Simulation summary

formula	case	theory	remark	upper edge of the ALD window within the scanned range of 50 to 400 °C [°C]
thermal atomic layer deposition of ruthenium on Ru(0001) with RuCp(CO)2Et followed by O2 and then H2	doses: 10 Pa for 2 s then 100 Pa for 10 s then 100 Pa for 10 s, with 5 s purges	a mean-field microkinetic model on RPBE//rev-vdW-DF2 (worse than guessing on published processes)	this model missed its lab check; the model has no sink for the precursor's carbon, so any that stays limits growth; no sign that the precursor is stable	325
thermal atomic layer deposition of Rh on Rh(111) from Rh(CH2CHCH2)(CO)2 and O2, with Rh(CH2CHCH2)(CO)2 dosed first	doses: 10 Pa for 2 s then 100 Pa for 10 s, with 5 s purges	a mean-field microkinetic model on optB88-vdW//rev-vdW-DF2 (worse than guessing on published processes)	this model missed its lab check; the model has no sink for the precursor's carbon, so any that stays limits growth; no sign that the precursor is stable	225
thermal atomic layer deposition of Ir on Ir(111) from IrCl(CO)3 and H2, with IrCl(CO)3 dosed first	doses: 10 Pa for 2 s then 100 Pa for 10 s, with 5 s purges	a mean-field microkinetic model on rev-vdW-DF2 (worse than guessing on published processes)	this model missed its lab check; the model has no sink for the precursor's carbon, so any that stays limits growth; no sign that the precursor is stable	225